When gaseous Ti(OtBu)3 (name: tris(tert-butoxo)titanium) is calculated with G0W0@ωB97X-D3(BJ)//ωB97X-D3(BJ) (remark: not checked against measurements), the binding energy of occupied level 1 (counted from the highest, with levels of like energy grouped) is 6.9 eV, the binding energy of occupied level 2 (counted from the highest, with levels of like energy grouped) is 9.5 eV, the binding energy of occupied level 3 (counted from the highest, with levels of like energy grouped) is 9.9 eV, the binding energy of occupied level 4 (counted from the highest, with levels of like energy grouped) is 10.2 eV, the binding energy of occupied level 5 (counted from the highest, with levels of like energy grouped) is 10.4 eV and the binding energy of occupied level 6 (counted from the highest, with levels of like energy grouped) is 12.4 eV.

When a surface Ta atom (bonded to 5 N, and to N of the adsorbate; 0.5 Å below the adsorbate-free surface's top heavy atom) beside intact adsorbed N2 on clean, distorted cubic TaN(100) surface (adsorbate coverage of 0.65 per nm²) is calculated with RPBE ΔSCF on r2SCAN+rVV10 geometries (remark: its lab check passed, but had no case like this; the thin slab distorts; the surface is metastable, as it has a lower form; the slab is probably too thin, so it may be 0.4 eV off; its calibration, in a metal, may not carry over), the core-level Ta 4f7/2 binding energy (from the Fermi level, calibrated to one measured line) is 23.68 eV.

When bond scission in Si<sub>3</sub>H<sub>8</sub>* to give SiH<sub>3</sub>SiH<sub>2</sub>* and SiH<sub>3</sub>* on Si-terminated Mo<sub>3</sub>Si(110) with a pre-existing I adlayer of 5.9 atoms per nm² (in-plane cell area 1.35 nm²) is calculated with RPBE//rev-vdW-DF2 (remark: the layer rearranges into a higher form than its reference, and a lower one may exist; no saddle, and the path may rise further), the energy of the proposed path's top relative to the gas-phase reactant is 3.00 eV.

When Mo–O bond cleavage in MoO<sub>2</sub>(OH)-OMoO<sub>2</sub>OH (a cluster model of MoO<sub>3</sub>) by HF<sub>2</sub>⁻ in aqueous solution (1 M etchant, 2 more waters treated explicitly, bond from the metal to the incoming group forms first) is calculated with ωB97M-V/SMD//B3LYP-D4 (remark: this method missed its lab check; the metal has fewer neighbors than in many solids, so may react far more easily than its film; the metal may hold too few waters; ωB97M-V's barriers on metals are below measured ones; forms with a further bridge, which can be much lower, were left out), the Gibbs energy barrier at 25 °C (largest rise from the reactants or any minimum reached first) is 28.1 kJ/mol and the log10 of the Eyring rate per bond in s⁻¹ (25 °C, 1 mol/L of etchant) is 7.9.

We ran TASK on a Si vacancy near the SiO<sub>2</sub> interface with fully relaxed (001)-oriented Si<sub>0.25</sub>Ge<sub>0.75</sub> (2.4 angstroms inside the Si<sub>0.25</sub>Ge<sub>0.75</sub> from interface 1, at a site with 2 Ge and 2 Si bonds) (remark: one site in one model; shallow levels aren't counted; includes a wider rearrangement of the stack) and found that its stable charge with the Fermi level at the VBM of Si0.25Ge0.75 is -1 e and its stable charge with the Fermi level at the CBM of Si0.25Ge0.75 is -2 e.

We ran rev-vdW-DF2 on the SiH<sub>2</sub>I<sub>2</sub>* → SiHI<sub>2</sub>* + H* elementary reaction on Si-terminated PtSi ((011) facet, axes b < a < c) with an Cl precoverage of 6.3 per nm² (in-plane cell area 1.58 nm²) (remark: the surface itself rearranges) and found that its Si-H distance in the transition state (breaking bond) is 1.77 Å, its magnitude of the transition state's imaginary frequency (rigid slab) is 34 cm-1, its net Bader charge on the adsorbate in the transition state is 0.33 e and its zero-point correction to the forward barrier is -0.06 eV.

When GaAs (F-43m) with Cl on 3.12% of the As sites (6.9×10²⁰ cm⁻³) (periodic array of neutral dopants, at the undoped r2SCAN lattice, site symmetry mm2, no spin-orbit coupling) is calculated with TASK on r2SCAN geometries (remark: not checked against measurements; other states lie between the host-like edges), the computed change in the band gap on doping (between the host-like band edges) is 0.088 eV.

When the reaction in water of the H<sub>2</sub>PO<sub>4</sub>⁻ anion with the silicon nitride model compound Si(NH<sub>2</sub>)(OH)<sub>2</sub>-NHSiH<sub>3</sub> to break the Si–N bond (3 extra explicit H2O, [etchant] = 1 M, associative pathway) is calculated with r2SCAN-D4/SMD//B3LYP-D4 (remark: this method missed its lab check), the Gibbs energy of the product complex relative to the separated reactants (25 °C) is -34.2 kJ/mol.

When the band of the bend of CH bonded to two C and Ir (mixed with the C-C stretch of CH bonded to two C and Ir; the 4th highest in wavenumber of 5 such; 4 modes per cell) at the reacting site before the step C5H5* + H* → CpH (earlier: CpH dissociates at a bond to H) on bare (111)-oriented Ir (in-plane cell area of 1.0 nm²) is calculated with PBEsol (remark: not checked against measurements), the infrared intensity (per cell, field normal to the surface) is 0.2 km/mol.

When HCl-mediated Y–O bond scission in the Y<sub>2</sub>O<sub>3</sub> model cluster YF<sub>2</sub>(H<sub>2</sub>O)-OY(OH)<sub>2</sub>(H<sub>2</sub>O) in water (explicit solvation by 3 further H2O, 1 mol/L etchant with its constituents already together, a pathway other than the lowest identified, initiated by coordination of the new group to the metal) is calculated with PBE0-D3(BJ)/SMD//B3LYP-D4 (remark: this method missed its lab check; the metal has fewer neighbors than in many solids, so may react far more easily than its film; the metal may hold too few waters; ωB97M-V's barriers on metals are below measured ones; forms with a further bridge, which can be much lower, were left out), the Gibbs energy barrier at 25 °C (largest rise from the reactants or any minimum reached first) is 39.6 kJ/mol.

When the reaction O-AlMeCl* + H2O → O-AlMe(OH)* + HCl (co-reactant's ligand exchange; following O-H* + AlMe2Cl → O-AlMeCl* + CH4; the grafted Al is bonded to one O and one OH of the surface) on hydroxylated α-cristobalite SiO<sub>2</sub>(101) (single silanols, 4.9 OH/nm²) (in-plane supercell area of 1.63 nm²) is calculated with HSE06-D3(BJ)//r2SCAN+rVV10 with a CCSD(T) cluster correction (remark: not checked against measurements; includes a rearrangement of the surface), the adsorption energy before reaction (negative if bound) is -1.06 eV.

When interstitial O near the SiO<sub>2</sub>/Si(001) interface under 1.5% biaxial tensile strain (0.5 Å into the Si from interface 1, bonded to 2 Si at charge 0) is calculated with HISS (remark: one site in one model; shallow levels aren't counted; includes a wider rearrangement of the stack; the defect moves or rebonds away from this site), the stable charge across the gap of Si is 0.00 e.

When Ga on As's site next to O on As's site in zinc-blende GaAs (F-43m) (in its lowest form at each charge) is calculated with HSE06, the relaxation volume (charge 0) is -8.9 Å³, the slope of the formation energy with tensile biaxial strain in the (001) plane (charge 0, minimum over orientations) is 24 meV/%, the slope of the formation energy with tensile biaxial strain in the (001) plane (charge 0, maximum over orientations) is 63 meV/%, the slope of the formation energy with tensile strain under uniaxial stress along [110] (charge 0, minimum over orientations) is -37 meV/% and the slope of the formation energy with tensile strain under uniaxial stress along [110] (charge 0, maximum over orientations) is 87 meV/%.

When W_Si at the (101) twin boundary of MnP-type NiSi (substitutional at the most open Si site, one solute per 1.01 nm²) is calculated with r2SCAN (remark: not checked against measurements), the segregation energy from a substitutional site in bulk NiSi (negative if bound) is -1.39 eV.

We ran r2SCAN on a Ga atom (bonded to 5 O; to 4 O without the defect; 3.93 Å from the defect) at interstitial H (charge +1; as a hydroxyl; nearest metals Zn at 2.3 Å, Zn at 2.4 Å, Zn at 2.4 Å, Ga at 2.6 Å and Zn at 3.1 Å) in amorphous gallium zinc oxide with an atomic Ga:Zn ratio of 1:5 (remark: not checked against measurements; a learned potential made the glass; includes a lasting rearrangement of the glass; without the cell's charged background, about 0.2 eV higher per unit of positive charge; with the core hole its sign may differ) and found that its initial-state Ga 1s binding-energy shift (relative to its element's mean in the defect-free film) is 0.19 eV and its initial-state Ga 1s binding-energy shift (relative to the same atom without the defect) is 0.05 eV.

When an O atom (neighbours Zn at 1.92 Å (which has 4 O), Zn at 1.92 Å (4 O), Zn at 2.01 Å (4 O), Zn at 2.20 Å (4 O)) in amorphous indium zinc oxide with an atomic In:Zn ratio of 1:2 (defect-free, melt-quenched sample 3, broadened by 1 eV, energy scale aligned to the experimental peak of ZnO) is calculated with r2SCAN with a full core hole (remark: not checked against measurements; a learned potential made the glass), the peak cross-section of the O K-edge absorption (the only peak) is 1.31 Mb.

When a defect pair of a Si antisite on the Hf site and Al replacing Si in hafnon (hafnium silicate) (charge 0, spin 1/2, about C1 symmetry, nucleus: O with 2 Si at 1.64 to 1.93 Å and 1 Hf at 2.19 Å, 2.48 Å from the atom with the most spin) is calculated with PBEsol on HSE06 geometries (remark: a lower, rearranged state exists), the isotropic ¹⁷O hyperfine coupling a is -9.13 MHz, the axial ¹⁷O hyperfine coupling b (A∥ = a + 2b) is -2.86 MHz, the quadrupole coupling eQVzz/h of ¹⁷O is 4.10 MHz and the net spin on the atom (in its Voronoi cell) is 0.017 electrons.

When an ordered monolayer of the carboxylic acid C13H26O2 (R-COOH → RCOO* + H*, R = dodecyl, H* on a surface anion) on clean wurtzite ZnO(10-10) slab (grafting density 3.98 molecules/nm², 2 per simulation cell) is calculated with rev-vdW-DF2 (remark: this kind of calculation missed its lab check; such changes were mostly too negative), the change in work function on coating (the step in the vacuum level, with no band bending) is -0.65 eV.

We ran r2SCAN on Si substituted at the W position in non-crystalline Ni<sub>55</sub>W<sub>45</sub> (averaged over the different sites) (remark: not checked against measurements; a learned potential made the glass; only 1 site gave a value) and found that its substitution energy (against bulk Si and bulk W) is -0.79 eV.

We ran r2SCAN on a Zn atom (bonded to 5 O; to 4 O without the defect; 2.43 Å from the defect) at an O vacancy holding one H (charge -1; as H on metal; the missing O was bonded to 4 In; nearest metals In at 1.5 Å, In at 2.1 Å, In at 2.2 Å, In at 2.5 Å and Zn at 3.7 Å) in amorphous 5:1:6 indium-gallium-zinc oxide (remark: not checked against measurements; a learned potential made the glass; it may ionize in a larger cell; metals trap two of the electrons, and in HSE06 such forms are almost never as stable as charge +1; without the cell's charged background, about 0.2 eV higher per unit of positive charge; with the core hole its sign may differ) and found that its initial-state Zn 1s binding-energy shift (relative to its element's mean in the defect-free film) is 0.05 eV and its initial-state Zn 1s binding-energy shift (relative to the same atom without the defect) is -0.03 eV.

When Mn replacing Al in YAl<sub>3</sub>N<sub>4</sub> (Cm) (alloy with ordered site occupancy, 2a crystallographic site with 4 adjacent nitrogen atoms, 1.95 Å away on average) is calculated with HSE06, the distance from the Mn atom to its nearest neighbour, N (charge -1) is 2.05 Å and the displacement of the Mn atom from the lattice site (charge -1) is 0.03 Å.

We ran rev-vdW-DF2 on the reaction Ru(C6H6)(chd)* → Ru(cyclo[CH2CHCHCHCHCH])(C6H6)* + H* on Al-terminated RuAl(100) precovered with 6.2 CH3 per nm² (1.61 nm² cell, chd: 1,3-cyclohexadiene) (remark: this method missed its lab check on clean surfaces' barriers; any barrier to entering the layer is left out) and found that its energy of the transition state relative to the gas-phase reactant is 0.10 eV.

When the reaction Hf(cyclo[CCHCHCHCH])Cp(NH)Cl* → HfCp(NH)Cl* + cyclo[CCHCHCHCH]* on Hf/N-terminated HfN(100) is calculated with rev-vdW-DF2 (remark: DFT didn't follow the whole path), the Hf-C distance in the transition state (breaking bond) is 4.14 Å, the magnitude of the transition state's imaginary frequency (rigid slab) is 49 cm-1, the net Bader charge on the adsorbate in the transition state is -1.83 e and the zero-point correction to the forward barrier is -0.05 eV.

When a defect pair of La replacing Zr and Ga replacing Zr in m-zirconia (charge -1, spin 1/2, about C1 symmetry, nucleus: Zr with 7 O at 2.07 to 2.22 Å, 2.18 Å from the atom with the most spin) is calculated with r2SCAN on HSE06 geometries (remark: this charge is never the stable one; the isotropic part lacks core polarization; in a test radical the isotropic part was over 25% off the all-electron value), the axial ⁹¹Zr hyperfine coupling b (A∥ = a + 2b) is 0.31 MHz.

When the reaction Al(N(CH3)2)3* → Al(N(CH3)2)2* + N(CH3)2* on Al/Sc-terminated Al3Sc(111) precovered with 3.4 N(CH3)2 per nm² (in-plane cell area 2.03 nm²) is calculated with harmonic transition-state theory on rev-vdW-DF2 (remark: this method missed its lab check on clean surfaces' barriers; the layer rearranges into a higher form than its reference, and a lower one may exist; may be too fast, as any rise to the separated fragments isn't counted), the log10 of the forward rate constant in s⁻¹ (200 °C) is 3.8, the log10 of the forward rate constant in s⁻¹ (300 °C) is 4.8 and the log10 of the forward rate constant in s⁻¹ (400 °C) is 5.5.

We ran r2SCAN+rVV10 on the reaction Si-O + CH3OH → Si-OCH3 + H-O of one molecule with one Si-O bond in OSG network (SiCOH) of composition Si<sub>30</sub>C<sub>10</sub>O<sub>55</sub>H<sub>30</sub> with a third as many CH3 groups as silicon atoms (mean value for 3 representative bonds) (remark: barely checked against measurements; the glass is a bond-switching model; probably about 0.2 eV too low, to judge by coupled cluster on molecules) and found that its transition-state energy (relative to the free gas and the empty glass) is 1.44 eV and its activation barrier (from the molecule's lowest state beside the bond) is 1.76 eV.

When BaTiO<sub>3</sub> perovskite (1 Al replacing Ti, 1 H interstitial, 8-f.u. cell) (lowest-energy configuration found, zero stress, space group P1, pseudocubic axes with a ≤ b ≤ c) is calculated with PBEsol (remark: not checked against measurements; the cell is polar, so this may be a frozen ferroelectric's response; includes local shifts around the defects), the ionic polarization from formal charges is 19.9 μC/cm².

We ran r2SCAN+rVV10 on a C atom (bonded to O and Co; one of 2 alike) of intact adsorbed Co2(CO)8 on adsorbate-free Cu (111) facet (adsorbate coverage of 1.14 per nm²) (remark: at best metastable, as a reacted form is lower) and found that its bond length C-O is 1.14 Å, its bond length C-Co is 1.76 Å and its height above the adsorbate-free surface's top heavy atom is 4.0 Å.

We ran transition-state theory on RPBE with PBEsol's prefactor on one Ti adatom at the A step of Hf(0001), the step with a square microfacet (remark: the same calculation in r2SCAN+rVV10 missed its lab check on barriers; the slab's magnetism may be an artefact; only a scale, as the barrier is under 3 kT) and found that its rate per path of hopping on the terrace (250 °C) is 2e+11 s⁻¹ and its rate per path of hopping on the terrace (400 °C) is 3.2e+11 s⁻¹.

We ran PBEsol on the band of the scissor of CH2 bonded to C and Ru (mixed with the C-C stretch of CH2 bonded to C and Ru; 2 modes per cell) at the reacting site after the step Ru(dmbd)(CO)3 → Ru(dmbd)(CO)2* + CO* (dmbd = 2,3-dimethylbutadiene) on bare (110)-oriented Mo (in-plane cell area of 1.1 nm²) (remark: such values missed their lab check in r2SCAN+rVV10; the product may have lower forms) and found that its harmonic wavenumber (intensity-weighted mean) is 1442 cm-1.

When interstitial O at the threading mixed (a+c) dislocation in aluminum nitride (P6<sub>3</sub>mc) (slip vector 1/3⟨11-23⟩, slip plane (1-100), line sense [0001], minimum-energy core found, single defect in a cell 10.0 Å long along the line) is calculated with r2SCAN, the distance from O to its nearest atom (in the bulk, charge 0) is 1.47 Å, the Löwdin charge of O (in the bulk, charge 0) is -0.52 e and the relaxation volume (in the bulk, charge 0) is 9.0 Å³.

When one NH3 molecule in amorphous As2Se3 is calculated with transition-state theory on rev-vdW-DF2 on r2SCAN+rVV10 geometries (remark: not checked against measurements; a learned potential made the glass; may hold only below about 10^4 Pa; uncertain by an order of magnitude or more; a real film may be far more permeable; in some cells one of the path's saddles is unconfirmed, so the barrier may be too low, or a lower path may be missing), the log10 of the permeability in mol/(m s Pa) (dilute gas, 25 °C, median over 5 cells) is -20.4.